monoclinic Y4Ta2Ge3C3 (C2/c) was studied in DFT-r2SCAN, where its DOS at the Fermi level (SOC included) equals 0.32 per eV per atom.

Within r²SCAN+rVV10, monoclinic TaSeBr (C2/m) is found to have a DOS at the Fermi level (SOC included) of 0.28 per eV per atom.